First-principles data

formula; symmetry; case; functional; work function [eV]
FeBa12Si3S20(012) slab; Pm; terminated by 2 Ba over 2 S, Ba2S2, 4 S, 2 Ba, Si2S2 and SiS2; r2SCAN+rVV10; 4.04
Ni4ZrAs2(110) slab; P42/mnm; terminated by half a layer of Ni over Zr2As2; DFT (r2SCAN); 4.34